Compound	Space group	Functional	Remark	Formation energy per atom [eV per atom]
Zr2TiS6	P-3m1	PBEsol	doubtful: it includes the strain energy of another functional's geometry	-1.25
TiWN2	Pmm2	PET-OMat-S (machine-learned potential)	-	-1.06